DFT results

r2SCAN+D4 predicts that AgIF2 [R-3m] has a theoretical density of 5.32 g cm⁻³ and an energy above the convex hull of competing phases of 206 meV per atom.
DFT-r2SCAN predicts that double perovskite Ba2CdWO6 [Fm-3m] has a theoretical density of 7.57 g cm⁻³, an energy above the convex hull of competing phases of -30 meV per atom and a cohesive energy per atom of 5.66 eV per atom.
r2SCAN+rVV10 gives Pb3As2 [R-3m] a theoretical density of 8.94 g cm⁻³, an energy above the convex hull of competing phases of -20 meV per atom, a cohesive energy per atom of 3.19 eV per atom and a DOS at the Fermi level of 0.17 per eV per atom.
r2SCAN+rVV10 predicts that Zn2NF (zinc nitride fluoride) [Pna2_1] has a theoretical density of 5.21 g cm⁻³ and a cohesive energy per atom of 3.27 eV per atom.
r2SCAN+rVV10 gives Rb4BaCaAg2 [P3m1] a theoretical density of 2.53 g cm⁻³, an energy above the convex hull of competing phases of 75 meV per atom, a cohesive energy per atom of 1.82 eV per atom and a DOS at the Fermi level of 0.66 per eV per atom.
DFT (LDA) gives CsMgBr3 (cesium magnesium bromide) [P6_3/mmc] a theoretical density of 4.45 g cm⁻³.
DFT-r2SCAN gives SbPSO7 [P1] a theoretical density of 3.04 g cm⁻³ and a cohesive energy per atom of 4.56 eV per atom.
r2SCAN+rVV10 predicts that Ac2GeBr [R-3m] has a theoretical density of 7.43 g cm⁻³, an energy above the convex hull of competing phases of -28 meV per atom, a cohesive energy per atom of 4.67 eV per atom and a DOS at the Fermi level of 0.48 per eV per atom.
DFT-r2SCAN gives NbGeAs [P4/nmm] a theoretical density of 7.82 g cm⁻³, a cohesive energy per atom of 4.90 eV per atom and a DOS at the Fermi level of 0.309 per eV per atom.
DFT-r2SCAN predicts that CsNa(BF4)2 [R-3] has a theoretical density of 2.99 g cm⁻³, an energy above the convex hull of competing phases of 5 meV per atom and a cohesive energy per atom of 4.98 eV per atom.
DFT-PBEsol predicts that Zr3C [P6_3/mmc] has a theoretical density of 6.53 g cm⁻³ and a DOS at the Fermi level of 0.46 per eV per atom.
DFT-r2SCAN gives Li4Pd2HF [P-6m2] a theoretical density of 4.94 g cm⁻³, an energy above the convex hull of competing phases of 63 meV per atom, a cohesive energy per atom of 3.27 eV per atom and a DOS at the Fermi level of 0.13 per eV per atom.